Calculations on an S atom (in F3S; bonded to 3 F, and to O of the surface) of reacted SF4 (split into F3S (on O) and F (on Hf)) on (-111)-oriented monoclinic HfO2 after surface hydroxylation (2.3 × 10¹⁴ terminal and 2.3 × 10¹⁴ bridging OH groups/cm²) (adsorption density 0.76 nm⁻²) with r2SCAN ΔSCF on r2SCAN+rVV10 geometries (remark: its lab check passed, but had no case like this; other products may be lower; less sure, as electrons probably drifted into a level that the hole pulls down) yield a core-level S 2p3/2 binding energy (from the vacuum level of the adsorbate-free surface, calibrated to one measured line) of 174.27 eV.

Calculations on a surface S atom (bonded to H and Ge, and to Zn of the adsorbate; 0.2 Å below the adsorbate-free surface's top heavy atom) beside the adsorbed product of the step S-H* + ZnEt2 → S-ZnEt* + C2H6 on Ge(100)-(2×1) slab with one SH at the same end of every dimer in a row and one H at the opposite end (adsorption density 0.78 nm⁻²) with PBEsol ΔSCF on r2SCAN+rVV10 geometries (remark: its lab check passed, but had no case like this; the product may have lower forms) yield a core-level S 2p3/2 binding energy (from the vacuum level of the adsorbate-free surface, calibrated to one measured line) of 167.61 eV.